HSE06 on r2SCAN geometries predicts that an O atom (bonded to 3 In and 1 Zn at 1.86 to 2.36 Å) in amorphous InGaZnO_x (In/Ga/Zn molar ratio 4/1/1) (pristine, quenched model 2) (remark: such values missed their lab check; a learned potential made the glass) has an electric quadrupole coupling constant C_Q of the O-17 nucleus of 1.37 MHz.
LAK on r2SCAN geometries predicts that an O atom (bonded to 1 In and 2 Ga; 3.34 Å from the defect) at an O vacancy (charge 0; the missing O was bonded to 1 In, 1 Ga and 2 Zn; nearest metals Zn at 2.1 Å, Ga at 2.2 Å, In at 2.3 Å, Zn at 2.4 Å and Zn at 3.0 Å) in low-density a-InGaZnO4 (ρ = 4.75 g/cm³) (remark: such values missed their lab check; a learned potential made the glass) has an electric quadrupole coupling constant C_Q of the O-17 nucleus of 5.78 MHz.
r²SCAN gives an O atom (bonded to 3 Ga; 2.76 Å from the defect) at an O vacancy holding one H (charge +1; as H on metal; the missing O was bonded to 1 In and 2 Ga; nearest metals Ga at 1.7 Å, Ga at 1.9 Å, In at 2.2 Å, Ga at 3.4 Å and In at 3.4 Å) in amorphous InGaZnO_x (In/Ga/Zn molar ratio 1/4/1) (remark: such values missed their lab check; a learned potential made the glass) an electric quadrupole coupling constant C_Q of the O-17 nucleus of 5.76 MHz and an electric-field-gradient (EFG) asymmetry η of 0.31.
LAK on r2SCAN geometries predicts that an O atom (bonded to 2 In and 2 Zn; 3.26 Å from the defect) at an O vacancy holding one H (charge +1; as H on metal; the missing O was bonded to 1 In and 3 Zn; nearest metals Zn at 1.7 Å, Zn at 1.9 Å, In at 2.2 Å, Zn at 2.5 Å and Ga at 3.6 Å) in amorphous InGaZnO_x (In/Ga/Zn molar ratio 1/1/4) (remark: such values missed their lab check; a learned potential made the glass; the sign means little, as η is near 1) has an electric quadrupole coupling constant C_Q of the O-17 nucleus of -1.70 MHz.